DFT results

Task: estimate the RPBE ΔSCF on r2SCAN+rVV10 geometries result for a surface W atom (bonded to 10 W, and to F of the adsorbate; level with the adsorbate-free surface's top heavy atom; one of 3 alike) beside reacted HF (split into F (on W) and H (on W)) on uncovered (110) face of tungsten (surface concentration Γ = 0.88 nm⁻²) (remark: its lab check passed, but had no case like this; other products may be lower).
Answer: binding energy E_b of the tungsten 4f7/2 level with respect to the Fermi energy after calibration to one experimental line 31.34 eV and W 4f7/2 chemical shift referenced to the substrate's own W 4f7/2 line -0.05 eV